HSE06 ΔSCF on r2SCAN+rVV10 geometries predicts that a C atom (bonded to 3 H and C; one of 3 alike) of intact adsorbed GaEt3 on InGaZnO4 (amorphous, 6.9 surface OH per nm²) (surface coverage 0.86 nm⁻²) (remark: not checked against measurements; one small patch, and a learned potential made the glass; the surface is metastable, as it has a lower form) has a shift in carbon 1s binding energy from that of carbon bonded to 3 H and one C in gaseous triethylgallium (TEG) of -1.06 eV.

PBEsol ΔSCF on r2SCAN+rVV10 geometries predicts that a C atom (bonded to 3 H and O) of intact adsorbed SiMe3(OMe) on pristine NiAl(110) (surface coverage 1.08 nm⁻²) (remark: not checked against measurements; the hole is probably overscreened in this small cell) has a core-level C 1s binding-energy shift (relative to C bonded to 3 H and O in gaseous SiMe3(OMe), after adding the adsorbate-free surface's work function) of -0.87 eV.

HSE06 ΔSCF predicts that a C atom (bonded to 1 N at 1.52 Å and 3 Si at 1.96 to 1.98 Å; bonded to the added N; 1.3 Å into the 4H-SiC from the interface at the Si face (0001) of 4H-SiC) at a C dangling bond (backed by three C, a C on a Si site of the top layer) with N in place of the C (charge +1; spin moment 1 μB; 1.1 Å into the 4H-SiC from the interface at the Si face (0001) of 4H-SiC) in a stack of polar-face SiO2/4H-SiC interface model 4 (remark: atoms' shifts narrowly missed their lab check; one small model of the interface; the mean of any spin-split line) has a ΔEB(C 1s) relative to the mean EB inside the 4H-SiC without the defect of 2.24 eV.

PBEsol ΔSCF on r2SCAN+rVV10 geometries predicts that a C atom (bonded to H, O and 2 C) of intact adsorbed AlMe2(OiPr) on pristine TiN(100) (surface coverage 0.86 nm⁻²) (remark: not checked against measurements; the hole is probably overscreened in this small cell) has a core-level C 1s binding-energy shift (relative to C bonded to H, O and 2 C in gaseous AlMe2(OiPr), after adding the adsorbate-free surface's work function) of -1.34 eV.

HSE06 ΔSCF on r2SCAN+rVV10 geometries gives a C atom (in C4H12NSi; bonded to 3 H and C; one of 2 alike) of the adsorbed product of the step Si-H* + SiH2(NEt2)2 → Si-SiH2(NEt2)* + HNEt2 on Si(100)-(2×1), with one H on each dimer atom (coverage 0.85 per nm²) (remark: not checked against measurements; the product may have lower forms) a core-level C 1s binding-energy shift (relative to C bonded to 3 H and C in gaseous SiH2(NEt2)2) of -0.77 eV.

PBEsol ΔSCF on r2SCAN geometries predicts that the V_C–Al_Si center in 4H-carborundum (4H polytype, charge +1, on the C site with 4 Si at 1.89 Å and the Si site with 4 C at 1.88 to 1.89 Å, atom: C with 3 Si at 1.84 to 1.88 Å and 1 Al at 1.93 Å, 1.9 Å from the defect) (remark: such values missed their lab check) has a C 1s BE shift referenced to the same crystallographic site in the pristine host of -0.14 eV and a C 1s binding energy minus its site-averaged value in the defect-free lattice of -0.16 eV.

HSE06 ΔSCF on r2SCAN+rVV10 geometries predicts that a C atom (in C7H9Ru; bonded to H, 2 C and Ru; one of 4 alike) of the adsorbed product of the step O-H* + Ru(EtCp)(dmpd) → O-Ru(EtCp)* + Hdmpd (dmpd = 2,4-dimethylpentadienyl) on hydroxylated monoclinic HfO2(-111) surface (2.3 terminal OH/nm², 2.3 bridging OH/nm²) (surface coverage 0.76 nm⁻²) (remark: not checked against measurements; the product may have lower forms) has a core-level C 1s binding-energy shift (relative to C bonded to H, 2 C and Ru in gaseous Ru(EtCp)(dmpd), 1.42, 1.43 and 2.20 Å from its heavy neighbours) of 0.11 eV.

PBEsol ΔSCF on r2SCAN+rVV10 geometries predicts that a C atom (in C2H5; bonded to 2 H and C, and to 3 Ru of the surface) of the adsorbed product of the step ZnEt2 → ZnEt* + Et* on clean (0001) surface of ruthenium (surface coverage 0.99 nm⁻²) (remark: not checked against measurements; the product may have lower forms) has a C 1s XPS chemical shift from C bound to 3 H and one C in gas-phase Zn(C2H5)2, with the work function of the surface before adsorption added of -0.71 eV.

r2SCAN ΔSCF on r2SCAN+rVV10 geometries gives a C atom (in C5H5; bonded to H and 2 C, and to W of the surface; C-C 1.47 to 1.48 Å, C-surface W 2.37 Å; one of 2 alike) of the adsorbed product of the step RuCp2 → Ru(C5H5)* + C5H5* on clean (110) surface of tungsten (surface coverage 0.88 nm⁻²) (remark: not checked against measurements; the product may have lower forms) a C 1s core-level shift relative to C bonded to H, 2 C and Ru in gas-phase RuCp2 (adsorbate-free surface's work function added) of -1.00 eV, an initial-state part of the C 1s shift (relative to C bonded to H, 2 C and Ru in gaseous RuCp2, after adding the adsorbate-free surface's work function) of 1.58 eV and a final-state (screening) part of the C 1s shift (relative to C bonded to H, 2 C and Ru in gaseous RuCp2, after adding the adsorbate-free surface's work function) of -2.58 eV.

PBEsol ΔSCF on r2SCAN+rVV10 geometries gives a C atom (in a molecule with no bond to the surface; bonded to 3 H and N; one of 6 alike) of intact adsorbed SiH(NMe2)3 on SiO2 (amorphous, 4.1 surface OH per nm²) (surface coverage 0.69 nm⁻²) (remark: not checked against measurements; one small patch, and a learned potential made the glass; the surface is metastable, as it has a lower form) a C 1s XPS chemical shift vs. gas-phase SiH[N(CH3)2]3 (C bonded to 3 H and N) of -0.13 eV.

PBEsol ΔSCF on r2SCAN+rVV10 geometries predicts that a C atom (in C5H5; bonded to H and 2 C) of reacted MgCp2 (split into C5H5Mg (on Cu) and C5H5 (on Cu)) on clean (111) surface of copper (surface coverage 1.14 nm⁻²) (remark: not checked against measurements; other products may be lower) has a core-level C 1s binding-energy shift (relative to C bonded to H, 2 C and Mg in gaseous MgCp2, after adding the adsorbate-free surface's work function) of -0.88 eV.

PBEsol ΔSCF on r2SCAN+rVV10 geometries predicts that a C atom (bonded to 2 H, C and Al, and to Mo of the surface) of intact adsorbed AlEt3 on Mo(110), with half a layer of O in threefold hollows (2×1) (coverage 0.89 per nm²) (remark: not checked against measurements; at best metastable, as a reacted form is lower) has a core-level C 1s binding-energy shift (relative to C bonded to 2 H, C and Al in gaseous AlEt3, after adding the adsorbate-free surface's work function) of -0.97 eV.

PBEsol ΔSCF on r2SCAN+rVV10 geometries gives a C atom (bonded to H, 2 C and Ir; one of 7 alike) of intact adsorbed (1,3-cyclohexadiene)(methylcyclopentadienyl)iridium on 0.25 ML O(fcc)/Ir(111)-(2×2) (surface coverage 0.98 nm⁻²) (remark: not checked against measurements) a core-level C 1s binding-energy shift (relative to C bonded to H, 2 C and Ir in gaseous Ir(MeCp)(chd), 1.42, 1.43 and 2.27 Å from its heavy neighbours, after adding the adsorbate-free surface's work function) of 0.36 eV.

r2SCAN ΔSCF on r2SCAN+rVV10 geometries gives a C atom (bonded to 2 H, C and Ga, and to Ni of the surface) of intact adsorbed GaEt3 on clean NiSi(010) surface (indexed in Pnma with b as the shortest axis) (surface coverage 0.89 nm⁻²) (remark: not checked against measurements; the thin slab distorts; the surface is metastable, as it has a lower form; partly dissociated, with a bond stretched by over 18%; at best metastable, as a reacted form is lower) a core-level C 1s binding-energy shift (relative to C bonded to 2 H, C and Ga in gaseous GaEt3, after adding the adsorbate-free surface's work function) of -1.32 eV, an initial-state part of the C 1s shift (relative to C bonded to 2 H, C and Ga in gaseous GaEt3, after adding the adsorbate-free surface's work function) of 1.22 eV and a final-state (screening) part of the C 1s shift (relative to C bonded to 2 H, C and Ga in gaseous GaEt3, after adding the adsorbate-free surface's work function) of -2.54 eV.

r2SCAN ΔSCF on r2SCAN+rVV10 geometries predicts that a C atom (bonded to 2 O and C) of intact adsorbed acetic acid on amorphous Al2O3 with 7.2 OH per nm² (coverage 0.90 per nm²) (remark: not checked against measurements; one small patch, and a learned potential made the glass; the surface is metastable, as it has a lower form; less sure, as electrons probably drifted into a level that the hole pulls down) has a ΔBE(C 1s) vs. C bonded to 2 O and C in AcOH(g) of -0.09 eV and a final-state contribution to the C 1s core-level shift relative to C bonded to 2 O and C in gas-phase AcOH of -1.31 eV.

PBEsol ΔSCF on r2SCAN+rVV10 geometries gives a C atom (bonded to H and 2 C, and to Ta of the surface; C-C 1.44 to 1.52 Å, C-surface Ta 2.37 Å; one of 4 alike) of intact adsorbed aniline on bare cubic TaN(100), distorted (coverage 0.65 per nm²) (remark: not checked against measurements; the thin slab distorts; the surface is metastable, as it has a lower form; the slab is probably too thin, so it may be 0.4 eV off) a C 1s BE shift from C coordinated to H and 2 C in gaseous aniline (bonds to heavy atoms 1.39 and 1.40 Å), aligned to the vacuum level by adding the WF of the adsorbate-free surface of -2.03 eV.

PBEsol ΔSCF on r2SCAN+rVV10 geometries predicts that a C atom (in C2H6AlCl; bonded to 3 H and Al, and to Ti of the surface; one of 2 alike) of reacted AlMe2Cl (inserted into a surface bond) on clean C54 TiSi2(001) surface (surface coverage 0.64 nm⁻²) (remark: not checked against measurements; the thin slab distorts; the surface is metastable, as it has a lower form; other products may be lower) has a C 1s binding energy shift relative to C bonded to 3 H and Al in gas-phase AlMe2Cl, with the work function of the adsorbate-free surface added of -2.08 eV.

HSE06 ΔSCF on r2SCAN+rVV10 geometries gives a C atom (in C5H3F6O2; bonded to 3 F and C; one of 2 alike) of reacted hexafluoroacetylacetone (enol) (turned into C5H3F6O2 (with H from the slab, on Si)) on H-terminated Si0.5Ge0.5(100)-(2×1) (one H per dimer atom) (surface coverage 0.82 nm⁻²) (remark: not checked against measurements; one random arrangement of the alloy; other products may be lower) a C 1s core-electron binding energy shift (ΔCEBE) relative to isolated Hhfac (C attached to 3 F and C, bonds to non-H atoms of 1.34, 1.34, 1.34 and 1.52 Å) of -2.11 eV.

PBEsol ΔSCF on r2SCAN geometries gives C on O's site next to Si on Zr's site in monoclinic ZrO2 (space group P21/c) (charge +2, on the O site with 3 Zr at 2.05 to 2.16 Å, atom: C with 2 O at 1.43 to 1.47 Å, 1 Si at 1.85 Å and 1 Zr at 2.44 Å, part of the defect) (remark: such values missed their lab check; less sure, as charge may have moved towards the hole) a C 1s binding energy minus that of interstitial carbon in charge state +4 of -5.82 eV.

PBEsol ΔSCF on r2SCAN+rVV10 geometries gives a C atom (bonded to 3 H and Al; one of 2 alike) of intact adsorbed AlMe2Cl on bare Al(111) (coverage 0.91 per nm²) (remark: not checked against measurements) a C 1s binding energy shift relative to C bonded to 3 H and Al in gas-phase AlMe2Cl, with the work function of the adsorbate-free surface added of -2.49 eV.

RPBE ΔSCF on r2SCAN+rVV10 geometries predicts that a C atom (bonded to H, C and 2 Co) of intact adsorbed dicobalt hexacarbonyl tert-butylacetylene on bare RuAl(110) (coverage 1.00 per nm²) (remark: not checked against measurements; at best metastable, as a reacted form is lower) has a core-level C 1s binding-energy shift (relative to C bonded to H, C and 2 Co in gaseous CCTBA, after adding the adsorbate-free surface's work function) of -1.99 eV.

PBEsol ΔSCF on r2SCAN+rVV10 geometries predicts that a C atom (in C5H7O2; bonded to H and 2 C) of reacted acetylacetone (enol) (split into C5H7O2 (on Ga) and H (on N)) on pristine GaN(10-10) (surface coverage 1.01 nm⁻²) (remark: not checked against measurements; other products may be lower) has a C 1s CLS vs. gaseous acetylacetone (C site bonded to H and 2 C) of -0.95 eV.